an adlayer of CH3O on Si-terminated HfSi(210) (axes b < c < a), 1.07 nm² cell by r²SCAN+rVV10//rev-vdW-DF2 (remark: not checked against measurements; the surface itself rearranges; at best metastable in rev-vdW-DF2; may be far too high, as forms that rebuild the surface were set aside) => mean formation energy per adsorbate (12.2 per nm², against CH4(g), H2O(g) and H2(g)) 0.57 eV
the aqueous cleavage of the In-N bond of In(OH)2(H2O)-NH2 (a cluster model of InN) by H3PO4, 3 further explicit waters, etchant at 1 mol/L, a path on which the metal first binds the new group by r²SCAN-D4/SMD//B3LYP-D4 (remark: this method missed its lab check; the change with temperature is unreliable; the metal has fewer neighbors than in many solids, so may react far more easily than its film; the metal may hold too few waters; ωB97M-V's barriers on metals are below measured ones) => log10 of the Eyring rate per bond in s⁻¹ (80 °C, 1 mol/L of etchant) 3.6, log10 of the Eyring rate per bond in s⁻¹ (160 °C, 1 mol/L of etchant) 5.3
monoclinic hafnium(IV) oxide, S at the O position, on O bonded to 3 Hf at 2.08 Å on average, magnetization 1 μB per cell at charge +5 and 0 μB per cell at charge +4 by HISS (remark: it has rearranged away from the named sites; one charge is never the lowest (negative U); the same atoms are lower as another defect; an unsure charge correction) => mass-weighted displacement ΔQ between the charge states (+5/+4) 4.59 amu^½ Å, largest displacement of an atom between the charge states (+5/+4) 0.39 Å
C at a subsurface interstitial site of Si-terminated C54-TiSi2(111), axes a < b < c, 1.5 C atoms/nm², most stable site up to 2.15 Å deep by rev-vdW-DF2 (remark: the clean surface is partly reconstructed; a host atom moved far off its site) => vibrational frequency of C in the fixed host (lowest of three modes) 254 cm⁻¹, vibrational frequency of C in the fixed host (middle of three modes) 454 cm⁻¹, vibrational frequency of C in the fixed host (highest of three modes) 758 cm⁻¹